Computed values

- non-crystalline In2O3, O atom (bonded to 4 In; 3.00 Å from the defect) at interstitial H (charge -1; as H on metal; nearest metals In at 1.9 Å, In at 2.8 Å, In at 2.8 Å, In at 3.1 Å and In at 3.5 Å): r²SCAN (remark: such values missed their lab check; a learned potential made the glass; usually not the lowest form at this charge) quadrupole coupling C_Q of ¹⁷O -3.37 MHz, field-gradient asymmetry η 0.46
- bare monoclinic HfO2(-111), etch step *OH + *OH → *O + H2O(g) (H2O forming from OH and a neighbouring OH; once the site has reacted with 2 HF), 1.31 nm² cell: HSE06-D3(BJ)//r2SCAN+rVV10 (remark: not checked against measurements; a higher saddle may lie on the way; the initial surface may have a lower form; the reference surface relaxed to a lower form; the saddle covers only a later part of the step; the saddle covers only part of the step) reverse barrier (from the adsorbed products) 0.48 eV
- diffusion of the pair of substitutional S and a vacancy on Ni sites along the (110) twin boundary in MnP-type NiSi: GGA-PBEsol (remark: not checked against measurements) segregation energy from the same defect in bulk NiSi (negative if bound) -0.85 eV
- a-GaZnO (Ga:Zn = 2:1), metal atom (of those within 4 Å) whose 1s level changes most at an O vacancy (charge +2): r²SCAN (remark: such values missed their lab check; a learned potential made the glass; some sites include a lasting rearrangement of the glass) size of the quadrupole coupling C_Q of ⁶⁷Zn (mean over 12 sites where that is Zn) 40.7 MHz, size of the quadrupole coupling C_Q of ⁶⁷Zn (lowest of 12 sites where that is Zn) 20.4 MHz, size of the quadrupole coupling C_Q of ⁶⁷Zn (highest of 12 sites where that is Zn) 57.8 MHz, scatter (1σ) of the size of the quadrupole coupling C_Q of ⁶⁷Zn (over 12 sites where that is Zn) 13.7 MHz, size of the quadrupole coupling C_Q of ⁶⁷Zn (mean over the 7 sites where it's bonded to 3 O) 51.2 MHz, size of the quadrupole coupling C_Q of ⁶⁷Zn (mean over the 4 sites where it's bonded to 4 O) 26.3 MHz
- gas-phase abstraction Cu(Me-amd) + Cl → Cu(CH3NC(CH3)NCH2) + HCl, Me-amd: N,N'-dimethylacetamidinate: transition-state theory with Eckart tunneling on r2SCAN-D4//ωB97X-D3(BJ) (remark: not checked against measurements; in ωB97M-V at 300 °C it's limited by collisions, so only an upper bound; overstated, as the saddle lies below the reactants; the pair may be trapped as a complex) log10 of the rate constant in cm³ molecule⁻¹ s⁻¹ (100 °C, high-pressure limit) -9.4, log10 of the rate constant in cm³ molecule⁻¹ s⁻¹ (200 °C, high-pressure limit) -9.3, log10 of the rate constant in cm³ molecule⁻¹ s⁻¹ (300 °C, high-pressure limit) -9.3, log10 of the rate constant in cm³ molecule⁻¹ s⁻¹ (400 °C, high-pressure limit) -9.3
- Mn/Os(0001) (single adatom): GGA-PBEsol (remark: the same calculation in r2SCAN+rVV10 missed its lab check on metal adatoms) adsorption energy from the free atom (negative if bound) -4.232 eV
- reaction Ru(hfac)2(CO)2* → Ru(CF3C(O)CC(CF3)O)(hfac)(CO)2* + H* on Ru(0001) precovered with 5.0 H per nm², 1.59 nm² cell, hfac: hexafluoroacetylacetonate: harmonic transition-state theory on RPBE//rev-vdW-DF2 (remark: the search may have missed a lower arrangement of the layer; any barrier to entering the layer is left out; may be too fast, as any rise to the separated fragments isn't counted) log10 of the reaction probability per collision from the gas (300 °C, if the layer doesn't block it) -28.0
- a free-standing (0001) film of 10 cation layers cut from wurtzite (P63mc) GaN, 2×2 cell, with 3 × (OH⁻ added on the positive face and H⁺ added on the negative face) per 35 Å² cell: r2SCAN+rVV10 (remark: the same calculation in HSE06 missed its lab check; sensitive to the arrangement of H; the k-mesh can miss a band edge) ionisation energy (from the bulk band edge, polarization's positive face) 5.33 eV
- silicon, Ti_i center, charge 0, spin 1, about C3v symmetry, nucleus: Si with 4 Si at 2.35 to 2.42 Å and 1 Ti at 2.75 Å, 2.75 Å from the atom with the most spin, mean of 3 alike: PBEsol on HSE06 geometries (remark: the ground state is unsure) net spin on the atom (in its Voronoi cell) 0.086 electrons
- Ca and Zr co-doped wurtzite AlN (8.33% and 8.33% of cation sites, respectively), (0001) epitaxial film, 0% biaxial strain, alloy modeled by one Al40Ca4Zr4N48 SQS, polarization reversal of 48 formula units along the lowest path found without constraints: GGA-PBEsol (remark: not checked against measurements) switching barrier 74.7 meV per formula unit
- trimolybdenum silicide (space group Pm-3n), Ag impurity, element-rich limits at μ_i = μ_i(pure element) or where a vacancy formation energy reaches zero, other compounds neglected: RPBE on r2SCAN geometries (remark: not checked against measurements) equilibrium activation energy of diffusion as an interstitial, from its most stable site (Mo-rich) 7.34 eV, equilibrium activation energy of diffusion as an interstitial, from its most stable site (Si-rich) 6.20 eV
- p(2×1)-O/Mo(110) with O at 0.5 ML in 3-fold hollow sites, one impact of a neutral 50 eV Ar atom, 0° incidence, targeted 0.1 Å from the highest atom, which is O, passing 0.10 Å from O 1.1 Å over the top and 1.65 Å from Mo level with the top, 0 K slab: r2SCAN+rVV10 on r2SCAN geometries (remark: not checked against measurements; one trajectory, not a mean) lasting energy change (of the relaxed slab and whatever left it, at rest, over the untouched slab and the free projectile) 4.06 eV
- amorphous HfO2 film on amorphous In2O3, In atom (bonded to 5 O at 2.08 to 2.21 Å and 1 N at 2.27 Å; bonded to the added N; 3.4 Å into the amorphous In2O3 from the interface) at an O vacancy with added N (charge +5; 1.6 Å into the amorphous In2O3 from the interface) in a stack: PBEsol ΔSCF on HSE06 geometries (remark: atoms' shifts narrowly missed their lab check; one small model of the interface; includes a wider rearrangement of the stack; atoms move off their sites) core-level In 3d binding-energy shift (relative to the same atom without the defect) 0.74 eV, initial-state part of the In 3d shift (relative to the same atom without the defect) 0.79 eV, final-state (screening) part of the In 3d shift (relative to the same atom without the defect) -0.05 eV
- calcium fluoride (space group Fm-3m), Ag_i center: r²SCAN (remark: this charge state isn't settled) distance from the Ag atom to its nearest neighbour, F (charge +3) 2.13 Å
- gaseous CFClBr2, name: dibromochlorofluoromethane: binary-encounter-Bethe (BEB) theory on Hartree-Fock orbitals with an ωB97M-V threshold (remark: this method missed its lab check) peak total electron-impact ionization cross section 12.6 Å²
- indium(III) phosphide, O_P-V_In complex, charge -1, spin 1/2, about Cs symmetry, nucleus: P with 4 In at 2.56 to 2.57 Å, 4.05 Å from the atom with the most spin: PBEsol on HSE06 geometries (remark: the isotropic part lacks core polarization; in a test radical the isotropic part was over 25% off the all-electron value) isotropic ³¹P hyperfine coupling a 26.8 MHz, axial ³¹P hyperfine coupling b (A∥ = a + 2b) 16.1 MHz